DFT results

crystal; case; method; remark; ground-state QTAIM charge of W [e]; Q_Bader of W (final state, incl. core-hole charge) [e]; extra electrons in the adsorbate's Bader volumes with the core hole relative to the ground state (overestimate of charge transfer)
(111) surface of iridium with 25% of its fcc hollows occupied by oxygen in a 2×2 superstructure; "W atom (in Cl3OW; bonded to O and 3 Cl, and to O and Ir of the surface) of reacted WOCl4 (split into Cl3OW (on Ir and O) and Cl (on Ir)), adsorption density 0.98 nm⁻²"; r2SCAN on r2SCAN+rVV10 geometries; other products may be lower; 2.55; 2.17; 1.12